DFT results

formula; system; functional; remark; result
a free-standing (011) film of 4 cation layers cut from polar orthorhombic (Pca21) Hf0.5Zr0.5O2; polar axis c, Hf and Zr in alternate planes, with 3 H2O taken up on each face and 1 × (H⁺ taken off on the positive face and H⁺ added on the negative face) per 37 Å² cell; one-shot HSE06 on r²SCAN+rVV10 orbitals and geometries; "this method missed its lab check; sensitive to the arrangement of H; the k-mesh can miss a band edge"; "E_vac − E_VBM(bulk) at the positive polar surface 7.63 eV; ionisation potential from the bulk valence band maximum at the negatively polarised face 6.79 eV"
formation of NH2* and adsorbed atomic carbon from CNH2* on silicon-terminated IrSi(011) in the b < a < c cell setting; -; harmonic transition-state theory on RPBE//rev-vdW-DF2; -; "log10 k_fwd (s⁻¹) at 200 °C -1.0; log10 k_fwd (s⁻¹) at 300 °C 1.4; log10 k_fwd (s⁻¹) at 400 °C 3.1; base-10 logarithm of the per-site reverse rate constant in s⁻¹ at 300 °C and unit coverages 4.9"
β-Si3N4; O-vacancy pair (O_N–V_N), lowest-energy configuration for each charge state; DD-r²SCAN; "the pair may not be bound; not checked against measurements"; "minimum principal component of the elastic dipole tensor, charge state +2, Fermi level at the valence band maximum (positive for expansion) -16.6 eV; intermediate principal value of the force dipole tensor (elastic dipole, positive for dilation of the crystal) in the +2 charge state, EF at the valence band top -5.0 eV; largest principal value of the elastic dipole tensor in charge state +2 with the Fermi level at the VBM (positive for lattice expansion) 8.8 eV"
clean (0001) facet of Ru; "reaction RuO4 → RuO3* + O* at a full inhibitor layer of 1,3-dimethylimidazol-2-ylidene (bound by IMe → C5H7N2* + ½ H2; 3.8 per nm²), cell footprint 1.57 nm²"; optB88-vdW//r²SCAN+rVV10; "not checked against measurements; the inhibitors move aside, over an unknown barrier"; final-state energy with products adsorbed, relative to reactants at infinite separation -2.35 eV